First-principles data

Crystal; Space group; Functional; Remark; Bulk/shear modulus ratio; P-wave velocity VP [km s⁻¹]; Shear wave velocity [km s⁻¹]; Average sound speed v_avg [km s⁻¹]; ΘD [K]; Minimum lattice thermal conductivity κ_min [W/mK]
Nb6WIn; Pm-3; r²SCAN; metallic, and in good metals electrons carry most of the heat; 2.49; 5.40; 2.76; 3.09; 351; 0.88